Calculated properties

D019 WIr₃, point defect Mn_{W}, dopant: Mn, 25% | hybrid DFT (HSE06) | DOS near E_F (about ±0.4 eV) 0.374 states/eV per atom | spin polarization ratio near the Fermi energy 23.82 % | total spin moment m_s of the cell 4.568 μB | largest local spin magnetic moment μ_spin 4.271 μB
CaCuO2 in P4/mmm, neutral Li interstitial, 32-atom cell | DFT (r2SCAN) | DOS near E_F (about ±0.4 eV) 0.157 states/eV per atom
Ti₆Ir₇Al₁₆ in Fm3̄m, no. 225, point defect Cd_{Al} (13-fold site), substituted fraction x = 1/16 | hybrid DFT (HSE06) (remark: doubtful) | DOS near E_F (about ±0.4 eV) 0.452 states/eV per atom
Ti3B2 in P4/mbm, neutral C interstitial, 30-atom cell | HSEsol | DOS near E_F (about ±0.4 eV) 0.630 states/eV per atom
Ca₄RhPd₃ in P4/mmm, no. 123, neutral point defect V_{Ca}, 32 atoms/cell | DFT (r2SCAN) | DOS near E_F (about ±0.4 eV) 0.397 states/eV per atom
Ir₃Ni in P4/mmm, no. 123, point defect Pd_{Ni}, substituted fraction x = 1/8 | HSE12 | DOS near E_F (about ±0.4 eV) 0.591 states/eV per atom
NaCl-type InP, point defect S_{P}, substituted fraction x = 1/16 | DFT-LDA | DOS near E_F (about ±0.4 eV) 0.505 states/eV per atom
L12 NbRu₃, point defect Li_{Ru}, substituted fraction x = 1/24 | DFT (PBEsol) | DOS near E_F (about ±0.4 eV) 1.045 states/eV per atom